Calculated properties

Calculations on TlBiP2Se6 in P21/c with r2SCAN shifted to the HSE06 gap + SOC yield a calculated offset of the absorption onset above the band gap of 0.14 eV, a direct optical absorption onset E_onset at 10 μm⁻¹ of 1.99 eV, a 589 nm absorption coefficient due to k-conserving transitions of 14 per μm and an ideal solar cell efficiency η (thickness L = 0.5 μm, direct absorption) of 28.0 %.
With r2SCAN+rVV10 shifted to the HSE06 gap, we obtain for Cs3TeSe in P-6 a calculated offset of the absorption onset above the band gap of 1.46 eV, a direct optical absorption onset E_onset at 10 μm⁻¹ of 3.83 eV, a 589 nm absorption coefficient due to k-conserving transitions of 0.00 per μm and an ideal solar cell efficiency η (thickness L = 0.5 μm, direct absorption) of 6.3 %.
Calculations on Sr3AtO7 in Cm with r2SCAN shifted to the HSE06 gap yield a calculated offset of the absorption onset above the band gap of 0.56 eV, a direct optical absorption onset E_onset at 10 μm⁻¹ of 3.23 eV, a 589 nm absorption coefficient due to k-conserving transitions of 0.00 per μm and an ideal solar cell efficiency η (thickness L = 0.5 μm, direct absorption) of 7.8 %.
With r2SCAN+rVV10 shifted to the HSE06 gap, we obtain for Ca3MgTe4 in P4/mmm a calculated offset of the absorption onset above the band gap of 0.55 eV, a direct optical absorption onset E_onset at 10 μm⁻¹ of 3.56 eV, a 589 nm absorption coefficient due to k-conserving transitions of 0.00 per μm and an ideal solar cell efficiency η (thickness L = 0.5 μm, direct absorption) of 7.6 %.
With r2SCAN+rVV10 shifted to the HSE06 gap, we obtain for Cu2TiS3 in P21/m a calculated offset of the absorption onset above the band gap of 0.05 eV, a direct optical absorption onset E_onset at 10 μm⁻¹ of 1.79 eV, a 589 nm absorption coefficient due to k-conserving transitions of 12 per μm and an ideal solar cell efficiency η (thickness L = 0.5 μm, direct absorption) of 30.5 %.
Calculations on ScPaTe4 in C2/m with r2SCAN+rVV10 shifted to the HSE06 gap yield a calculated offset of the absorption onset above the band gap of 0.33 eV, a direct optical absorption onset E_onset at 10 μm⁻¹ of 2.10 eV, a 589 nm absorption coefficient due to k-conserving transitions of 10 per μm and an ideal solar cell efficiency η (thickness L = 0.5 μm, direct absorption) of 22.7 %.
With r2SCAN shifted to the HSE06 gap, we obtain for SrRhOsO6 in P312 a calculated offset of the absorption onset above the band gap of 0.31 eV, a direct optical absorption onset E_onset at 10 μm⁻¹ of 1.53 eV, a 589 nm absorption coefficient due to k-conserving transitions of 39 per μm and an ideal solar cell efficiency η (thickness L = 0.5 μm, direct absorption) of 25.1 %.
Calculations on NaTlTcBr6 in P-31c with r2SCAN+rVV10 shifted to the HSE06 gap yield a calculated offset of the absorption onset above the band gap of 0.25 eV, a direct optical absorption onset E_onset at 10 μm⁻¹ of 2.40 eV, a 589 nm absorption coefficient due to k-conserving transitions of 0.25 per μm and an ideal solar cell efficiency η (thickness L = 0.5 μm, direct absorption) of 17.1 %.
With r2SCAN+rVV10 shifted to the HSE06 gap, we obtain for NaZn2AlTe4 in I-42m a calculated offset of the absorption onset above the band gap of 0.10 eV, a direct optical absorption onset E_onset at 10 μm⁻¹ of 3.14 eV, a 589 nm absorption coefficient due to k-conserving transitions of 0.00 per μm and an ideal solar cell efficiency η (thickness L = 0.5 μm, direct absorption) of 15.9 %.
With r2SCAN shifted to the HSE06 gap, we obtain for La2Ti2O5S2 in I4/mmm a calculated offset of the absorption onset above the band gap of 0.72 eV, a direct optical absorption onset E_onset at 10 μm⁻¹ of 3.78 eV, a 589 nm absorption coefficient due to k-conserving transitions of 0.087 per μm and an ideal solar cell efficiency η (thickness L = 0.5 μm, direct absorption) of 7.3 %.
Calculations on Fr2PtH2 in I4/mmm with r2SCAN+rVV10 shifted to the HSE06 gap yield a calculated offset of the absorption onset above the band gap of 0.03 eV, a direct optical absorption onset E_onset at 10 μm⁻¹ of 2.21 eV, a 589 nm absorption coefficient due to k-conserving transitions of 4.0 per μm and an ideal solar cell efficiency η (thickness L = 0.5 μm, direct absorption) of 20.8 %.
With r2SCAN+rVV10 shifted to the HSE06 gap, we obtain for ordered SnTe0.25S0.75 in Pm a calculated offset of the absorption onset above the band gap of 0.43 eV, a direct optical absorption onset E_onset at 10 μm⁻¹ of 1.81 eV, a 589 nm absorption coefficient due to k-conserving transitions of 43 per μm and an ideal solar cell efficiency η (thickness L = 0.5 μm, direct absorption) of 17.1 %.